Crystal & System & Functional & Remark & Smallest-magnitude principal component of the indium-115 hyperfine interaction [MHz] & Intermediate-magnitude principal value of the ¹¹⁵In hyperfine tensor [MHz] & Principal ¹¹⁵In hyperfine coupling constant of largest magnitude [MHz] \\
\hline
c-indium oxide & F-Zr pair (F$_\text{i}$–Zr$_\text{In}$), charge +1, spin 1/2, on the In site with 6 O at a mean 2.19 Å, about C1 symmetry, nucleus: In with 6 O at 2.11 to 2.33 Å, 2.33 Å from the atom with the most spin & hybrid DFT (HSE06) & a lower, rearranged state exists; the isotropic part lacks core polarization & -37.3 & -37.3 & -41.3 \\